SmMnSbO (P4/nmm)
functional: HSE06
remark: 4f levels left out
calculated minimum direct band gap: 1.45 eV

K3Pb5ThF17 (P1)
functional: r²SCAN
formation enthalpy: -3.04 eV per atom

In3SbTe3 (Cm), temperature: 600, bands: hse06, carriers: holes, doping: 19
functional: strained cells' levels (r2SCAN, without spin-orbit coupling)
DP constant for holes: 2.0 eV

GaB2 (P6/mmm)
functional: G0W0 from r2SCAN
hot-electron lifetime at 2 eV (G0W0): 17.7 fs
λ_IMFP of electrons at an energy of 2 eV (G0W0): 27.6 nm
λ_IMFP of electrons at an energy of 5 eV (G0W0): 5.1 nm
inelastic lifetime τ of 2 eV holes in the G0W0 approximation: 18.5 fs
hot-hole inelastic mean free path λ_h at 2 eV from one-shot GW: 24.6 nm